Simulation summary

We ran r2SCAN ΔSCF on r2SCAN+rVV10 geometries on an N atom (in C11H24HfN3; bonded to H, 2 C and Hf; donating an H bond to O) of reacted HfCp(NMe2)3 (turned into C11H24HfN3 (with H from the slab, on O)) on a-SiO$_{2}$ with OH coverage of 4.1 nm⁻² (adsorption density 0.69 nm⁻²) (remark: not checked against measurements; one small patch, and a learned potential made the glass; the surface is metastable, as it has a lower form; other products may be lower) and found that its core-level shift of N 1s, referenced to N bonded to 2 C and Hf in isolated HfCp(NMe2)3, mean of 3 such atoms is 2.17 eV, its initial-state effect on the N 1s CLBE shift, referenced to N bonded to 2 C and Hf in HfCp(NMe2)3 vapor, mean over 3 such atoms is 2.26 eV and its core-hole screening contribution to the nitrogen 1s shift relative to N bonded to 2 C and Hf in gaseous HfCp(NMe2)3, mean of 3 such atoms is -0.09 eV.

We ran PBEsol on HSE06 geometries on F on O's site next to Ti on Hf's site in HfO2 [Pca21] (charge 0, spin 1/2, on the O site with 3 Hf at a mean 2.10 Å, about C1 symmetry, nucleus: Hf with 7 O at 2.04 to 2.24 Å, 3.9 Å from the atom with the most spin) (remark: hardly checked against measurements for such a metal; the electron may be partly the host's own; the isotropic part lacks core polarization) and found that its A$_{iso}$(¹⁷⁷Hf) is 5.45 MHz and its axial part (A∥ − A$_{iso}$)/2 of the ¹⁷⁷Hf hyperfine tensor is 0.36 MHz.

We ran HSE06 ΔSCF on r2SCAN geometries on Ge on Zr's site next to Sc on Zr's site in monoclinic ZrO2 [P21/c] (charge -1, atom: Sc with 7 O at 2.03 to 2.67 Å, part of the defect) (remark: such values missed their lab check, which had only other elements) and found that its ΔE$_{B}$(Sc 2p) relative to Sc_Zr (q = -1) is 0.01 eV.

When Si$_{\mathrm{i}}$ in 3C-SiC (3C polytype, charge +2, spin 1, about C3v symmetry, nucleus: Si with 4 C at 1.83 Å and 6 Si at 2.38 to 2.40 Å, part of the defect and with the most spin) is calculated with r2SCAN on HSE06 geometries (remark: the ground state is unsure; the cell is far too small for this state; the isotropic part lacks core polarization), the isotropic HFCC of ²⁹Si is -3.15 MHz and the axial component b of the ²⁹Si hyperfine tensor (A∥ = a + 2b) is 1.17 MHz.